Task: estimate the DD-PBE0 on HSE06 geometries result for the Ge–Si complex (Ge_Si–Si_N) in β-Si3N4 (P63/m) (charge +2, spin 1/2, on the N site with 3 Si at a mean 1.74 Å, about Cs symmetry, nucleus: Ge with 5 N at 2.50 to 2.87 Å and 3 Si at 2.50 to 2.83 Å, part of the defect and with the most spin) (remark: the isotropic part lacks core polarization).
Answer: isotropic ⁷³Ge hyperfine constant 22.9 MHz and uniaxial part (A∥ − A_iso)/2 of the Ge-73 hyperfine tensor -20.7 MHz

Task: estimate the DD-PBE0 on HSE06 geometries result for the F–O complex (F_i–O_i) in zinc blende Si0.5Ge0.5 (an ordered alloy, charge 0, spin 1/2, about Cs symmetry, nucleus: Ge with 3 Si at 2.38 to 2.40 Å and 1 O at 2.61 Å, with the most spin) (remark: this charge is never the stable one; sensitive to the k-mesh; the isotropic part lacks core polarization).
Answer: isotropic ⁷³Ge hyperfine constant -53.2 MHz and uniaxial part (A∥ − A_iso)/2 of the Ge-73 hyperfine tensor -16.4 MHz

Q: What does DD-PBE0 on HSE06 geometries give for the S–vacancy complex (S_Ge–V_Ge) in diamond-cubic Ge (Fd-3m) (at the measured lattice, charge +1, spin 1/2, about Cs symmetry, nucleus: Ge with 3 Ge at 2.46 to 2.48 Å, with the most spin) (remark: probably depends on the cell's size; sensitive to the k-mesh; rough, as it's sensitive to the k-mesh; the isotropic part lacks core polarization)?
A: The isotropic ⁷³Ge hyperfine constant is -141 MHz and the uniaxial part (A∥ − A_iso)/2 of the Ge-73 hyperfine tensor is -11.3 MHz.

Q: What does r2SCAN on HSE06 geometries give for the Al–N complex (Al_Ge–N_O) in α-quartz GeO2 (charge +1, spin 1/2, about C1 symmetry, nucleus: Ge with 4 O at 1.72 to 1.88 Å, 2.92 Å from the atom with the most spin) (remark: the isotropic part lacks core polarization)?
A: The isotropic ⁷³Ge hyperfine constant is 5.80 MHz and the uniaxial part (A∥ − A_iso)/2 of the Ge-73 hyperfine tensor is -0.29 MHz.